Simulation summary

crystal  space group  method  ΔE$_f$ [eV per atom]
AlGa3Se4Te2  Cm  PBEsol  -0.49
Ca1 Cu2 Sc1 Si2  P$\bar{3}$m1  r2SCAN  -0.58
CuAu-I Ga$_{0.5}$Al$_{0.5}$As  -  PET-MAD-S 1.6 (machine-learned potential)  -0.53
Na2ZrF6  P-62m  PET-MAD-S 1.6 (machine-learned potential)  -3.65